{"compound": "amorphous indium zinc oxide with an atomic In:Zn ratio of 1:5", "system": "Zn atom (neighbours O at 2.03, 2.06, 2.14 and 2.16 Å; H at 1.64 Å; nearest metal Zn at 2.62 Å; 1.64 Å from the defect) at interstitial H (charge -1; as H on metal; nearest metals Zn at 1.6 Å, Zn at 1.7 Å, Zn at 2.7 Å, Zn at 2.7 Å and Zn at 2.8 Å)", "method": "HSE06 on r²SCAN geometries", "remark": "such values missed their lab check; a learned potential made the glass; usually not the lowest form at this charge", "C_Q(⁶⁷Zn) [MHz]": 30.2, "electric-field-gradient (EFG) asymmetry η": 0.46}
{"compound": "Tc + Ba system (two neutral atoms in free space)", "system": "lowest electronic state found, unrestricted calculation", "method": "scalar-relativistic r²SCAN", "number of spin-up minus spin-down electrons with the atoms 0.35 Å apart": 1, "number of spin-up minus spin-down electrons with the atoms 0.4 Å apart": 1, "number of spin-up minus spin-down electrons with the atoms 0.45 Å apart": 1, "number of spin-up minus spin-down electrons with the atoms 0.5 Å apart": 1, "number of spin-up minus spin-down electrons with the atoms 0.6 Å apart": 3, "number of spin-up minus spin-down electrons with the atoms 0.7 Å apart": 1}
{"compound": "half-Heusler CaAuBi", "system": "after r2SCAN structural relaxation", "method": "PBEsol + Boltzmann transport with a constant mean free path", "remark": "the same calculation in r2SCAN missed its lab check; without dispersion, so weakly bound layers or chains may lie too far apart", "apparent carrier concentration from the magnitude of the mean Hall coefficient at 295 K [×10²² cm⁻³]": 0.176, "Hall mobility μ_H at 295 K per nanometer of mean free path [cm²/Vs]": 5.42}
{"compound": "monoclinic indium gallium zinc oxide", "space_group": "P2/m", "system": "Li_Zn-V_O complex, Ga and Zn ordered in rows, charge -1, on the O site with 1 Zn at 1.98 Å and 3 In at 2.15 to 2.17 Å, atom: Li with 4 O at 1.92 to 2.05 Å, part of the defect", "method": "HSE06 ΔSCF on r²SCAN geometries", "remark": "such values missed their lab check, which had only other elements", "Li 1s core-level shift with respect to Li_Zn in the -1 charge state [eV]": 0.24}
{"compound": "SiHI2 on the Si-terminated (021) facet of TiSi2 in the C49 structure (axis convention a < c < b)", "method": "rev-vdW-DF2", "remark": "the surface itself rearranges; some starts fell apart, so it may be short-lived", "shortest I–Ti bond length between adsorbate and surface [Å]": 2.80, "shortest I–Si bond length between adsorbate and surface [Å]": 2.65, "shortest adsorbate-surface Si-Si bond length [Å]": 2.34, "shortest Si–Ti bond length between adsorbate and surface [Å]": 2.54, "longest iodine-silicon bond length in the adsorbate [Å]": 2.94, "Si–H bond distance in the adsorbate [Å]": 1.50}
{"compound": "single ruthenium atom on the (110) face of rhodium", "method": "DFT (PBEsol)", "remark": "the same calculation in r2SCAN+rVV10 missed its lab check on metal adatoms; functionals disagree on its spin", "energy of adsorption from the free atom (negative for stable adsorption) [eV]": -6.420}
{"compound": "hexagonal V2GaC", "space_group": "P6_3/mmc", "method": "TASK", "remark": "not checked against measurements", "ballistic conductance per unit area across the (0001) plane [×10¹⁵ S/m²]": 0.447, "ballistic conductance per unit area across the (10-10) plane [×10¹⁵ S/m²]": 0.700, "ballistic conductance per unit area across the (11-20) plane [×10¹⁵ S/m²]": 0.697, "ballistic conductance per unit area across the (10-11) plane [×10¹⁵ S/m²]": 0.698, "ballistic conductance per area, mean over all planes [×10¹⁵ S/m²]": 0.638}
{"compound": "monoclinic P21/c HfO2 with 3.12% Ca substitution on the cation sublattice and, on the O sublattice, 1.56% charge-compensating plus 1.56% uncompensated vacancies", "system": "stress-free, Hf31CaO62 SQS supercell, one configuration", "method": "r2SCAN meta-GGA", "remark": "not checked against measurements", "shortest axis of the pseudocubic unit cell [Å]": 5.122, "pseudocubic lattice parameter b_pc, with a_pc ≤ b_pc ≤ c_pc [Å]": 5.183, "maximum pseudocubic lattice parameter [Å]": 5.300}